Q: What does rVV10 give for MnNBr (P-6m2) (at 3 GPa) (remark: not the ground state)?
A: The V/N is 17.6 A^3/atom.

Q: What does PET-OMat-S (machine-learned potential) give for germanium carbide (GeC) (Pm) (+1% uniaxial strain along [100])?
A: The V/N is 12.8 A^3/atom.